Within r²SCAN, MgCa₅ (C2/m, No. 12) is found to have a V/N of 39.4 Å3/atom.
CrZnFrF₆ (Imma, No. 74) was studied in r2SCAN+U, where its zinc 3d occupation number per atom equals 10, its normalized first moment of the occupied Zn 3d projected density of states about the VBM equals -3.42 eV, its chromium 3d occupation number per atom equals 3.8, its normalized first moment of the occupied Cr 3d projected density of states about the VBM equals -2.08 eV, its fluorine 2p occupation number per atom equals 5.7 and its normalized first moment of the occupied F 2p projected density of states about the VBM equals -3.57 eV.
YCu2ScTe4 (P2/m) was studied in r2SCAN+rVV10, where its electron effective mass m* equals 0.37 m_e.
Within r²SCAN, SnTaRu₂ (I4/mmm, No. 139) is found to have a C11 of 360 GPa, a C12 of 189 GPa, a C13 of 183 GPa, a C33 of 369 GPa, a C44 of 105 GPa and a C66 of 161 GPa.